First-principles data

monoclinic SbO$_{2}$IF$_{8}$ (#14), at 4 GPa; rVV10; lowest q = 0 optical phonon frequency ν$_{opt}$ (minus sign if imaginary): 57.87 cm-1
cubic BZO, -1% biaxial strain in the (110) plane; DFT-LDA; average electron effective mass: 0.48 m0
tetragonal Co$_{2}$Pd$_{2}$Mn (#107); PET-OMat-S (machine-learned potential); average volume per atom: 13.3 Å^3/atom
rhombohedral GeHfO$_{3}$ (#160); GGA-PBEsol; lowest q = 0 optical phonon frequency ν$_{opt}$ (minus sign if imaginary): 161.0 cm-1; average electronic part of the relative permittivity: 4.926; orientationally averaged refractive index in the long-wavelength limit: 2.219; linear birefringence (e-ray index minus o-ray index): -0.089